Computed values

crystal	symmetry	functional	formation energy [eV/atom]
YZrTaV	Pmm2	GGA-PBE	0.46